We ran DFT-LDA on a neutral vacancy on the oxygen sublattice (site 2 of 5) in orthorhombic Al1 O6 Pb2 Ta1 (space group Pmm2, #25) (40 atoms per supercell) and found that its net spin moment of the cell is 0.000 μB and its largest spin moment on one atom is 0.000 μB.
When lutetium at the calcium position in cotunnite-type calcium dihydride (space group Pnma, #62) (1/8 substitution) is calculated with PBEsol+U (remark: doubtful), the net spin moment of the cell is 0.001 μB and the largest spin moment on one atom is 0.000 μB.
We ran DFT (PBE) on a neutral tantalum antisite on the copper site (site 2 of 3) in tetragonal Cu6 Nb1 Ta1 Te8 (space group P-42m, #111) (32 atoms per supercell) (remark: doubtful: the moment doesn't fit the electron count, so bands are partly filled on this k-mesh) and found that its net spin moment of the cell is 0.875 μB and its largest spin moment on one atom is 0.285 μB.
When a neutral vacancy on the nitrogen sublattice (site 4 of 6) in monoclinic Al6 N8 Sn1 Zn1 (space group Pm, #6) (32 atoms per supercell) is calculated with DFT-LDA, the net spin moment of the cell is 1 μB and the largest spin moment on one atom is 0.428 μB.
When sulfur at the chlorine position (next to 6 K) in trigonal Cl3 K2 Na1 (space group P-3m1, #164) (1/12 substitution) is calculated with DFT (PBEsol), the net spin moment of the cell is 1 μB.
When gallium at the zinc position (site 2 of 5) in trigonal Hg1 Se1 Te5 Zn5 (space group P3m1, #156) (1/15 substitution) is calculated with DFT (PBE) (remark: doubtful), the net spin moment of the cell is 0.332 μB and the largest spin moment on one atom is 0.065 μB.
We ran WC on a neutral vacancy on the scandium sublattice in a sheet of Bi1 Ge1 Sc1 Te4 (28 atoms per supercell) (remark: doubtful: the cell, or its vacuum, may be too small for this result) and found that its net spin moment of the cell is 1 μB and its largest spin moment on one atom is 0.490 μB.
When fluorine at the oxygen position in titanium(IV) oxide-II (1/16 substitution) is calculated with DFT (PBE), the net spin moment of the cell is 0.998 μB and the largest spin moment on one atom is 0.276 μB.
We ran r2SCAN+rVV10 on chlorine at the sulfur position (next to 3 Sn) in trigonal S2 Se2 Sn1 Ti1 (space group P3m1, #156) (1/8 substitution) (remark: doubtful) and found that its net spin moment of the cell is 0.333 μB and its largest spin moment on one atom is 0.123 μB.
When cadmium at the indium position (site 2 of 2) in bixbyite indium sesquioxide (1/16 substitution) is calculated with DFT (PBEsol), the net spin moment of the cell is 0.999 μB and the largest spin moment on one atom is 0.091 μB.
When the neutral arsenic self-interstitial in trigonal As1 Ga2 Sb1 (space group P3m1, #156) (36 atoms per supercell) is calculated with DFT-LDA (remark: doubtful), the net spin moment of the cell is 0.001 μB and the largest spin moment on one atom is 0.000 μB.
We ran hybrid DFT (HSE06) on a neutral vacancy on the carbon sublattice (next to 1 Si and 3 Ti) in hexagonal C2 Si1 Ti1 (space group P6<sub>3</sub>mc, #186) (32 atoms per supercell) (remark: doubtful) and found that its net spin moment of the cell is 2 μB.